crystal & symmetry & case & functional & result \\
\hline
monoclinic Ag2CdSnSe3S & Cm, No. 8 & Pd atom occupying an Ag lattice site (Pd_Ag) & the study of a defect (r2SCAN+rVV10, against HSE06's band edges) & defect's formation energy in mid-gap, under the growth that favours it 1.15 eV \\
trigonal BaMgO2 & P3_121, No. 152 & Ne interstitial (Ne_i) & the study of a defect (r2SCAN, against HSE06's band edges) & defect's formation energy in mid-gap, under the growth that favours it 0.72 eV; interstitial's formation energy in mid-gap, from its element 0.72 eV \\
chalcopyrite zinc silicon nitride & - & Cl interstitial (Cl_i) & the study of a defect (r2SCAN, against HSE06's band edges) & defect's formation energy in mid-gap, under the growth that favours it 8.66 eV; mid-gap cost of interstitial Cl from its element 6.66 eV \\
rhombohedral KCa4P2I3 & R-3m, No. 166 & Te atom occupying an I lattice site (Te_I) & the study of a defect (r2SCAN, against HSE06's band edges, with one trapped carrier's self-interaction removed) & defect's formation energy in mid-gap, under the growth that favours it 0.14 eV \\
orthorhombic GaAl2Sb3 & Imm2, No. 44 & H interstitial (H_i) & the study of a defect (r2SCAN+rVV10, against HSE06's band edges) & defect's formation energy in mid-gap, under the growth that favours it 1.60 eV \\
trigonal Bi2Cd3I12 & P-31m, No. 162 & Sn atom occupying a Bi lattice site (Sn_Bi) & the study of a defect (r2SCAN+rVV10, against HSE06's band edges, with one trapped carrier's self-interaction removed) & defect's formation energy in mid-gap, under the growth that favours it 0.50 eV \\
tetragonal Lu2Si2O7 (lutetium pyrosilicate) & P4_32_12, No. 96 & F interstitial (F_i) & the study of a defect (r2SCAN, against HSE06's band edges) & defect's formation energy in mid-gap, under the growth that favours it 1.43 eV; mid-gap cost of interstitial F from its element -1.62 eV \\
orthorhombic PdF4 (palladium tetrafluoride) & Fdd2, No. 43 & O atom occupying a F lattice site (O_F) & the study of a defect (r2SCAN+rVV10, against HSE06's band edges) & defect's formation energy in mid-gap, under the growth that favours it 2.17 eV \\